[r²SCAN] amorphous InGaZnO4, O atom (neighbours Zn at 1.92 Å (which has 4 O), In at 2.06 Å (5 O), In at 2.18 Å (6 O); 2.48 Å from the defect) at interstitial H (charge 0; as H on metal; nearest metals Zn at 1.7 Å, Zn at 1.8 Å, In at 2.4 Å, Zn at 2.5 Å and In at 3.2 Å) (remark: a learned potential made the glass; this form is never the stable one in HSE06): s contribution to the local spin moment in the PAW sphere = 0.003 electrons, p-projected spin density integrated over the atomic PAW sphere = 0.097 electrons
[RPBE on r2SCAN geometries] Rh (space group Fm-3m), coherent twin interface on the (111) plane, under 3% tensile strain along the plane's normal, counting the work against that constant stress (remark: not checked against measurements): fault energy per unit area = 83.1 mJ/m²
[RPBE//rev-vdW-DF2] RhSi(100) slab (space group Pnma), outer planes as cut: Si/Rh2/Si/Si at depths of 0.0/1.0/2.1/2.8 Å, axes: 5.6 × 3.1 × 6.4 Å (remark: not checked against measurements): work function = 4.69 eV
[r2SCAN+rVV10] antipolar Pbca HfO2 (100) slab in vacuum (6 cation layers), indexed on a 10.0 × 5.2 × 5.0 Å cell, with 1 NH3 taken up on each face per 26 Å² cell (remark: not checked against measurements): avg. bond length (cation layer no. 1 from the surface, top/bottom avg.) = 2.107 Å, avg. bond length (cation layer no. 2 from the surface, top/bottom avg.) = 2.129 Å, avg. bond length (cation layer no. 3 from the surface, top/bottom avg.) = 2.134 Å